Calculated properties

SrAl2Te4 (space group Cccm), neutral Te vacancy (site 2 of 2), 28-atom cell, from the pure elements / PBEsol / E_f 2.49 eV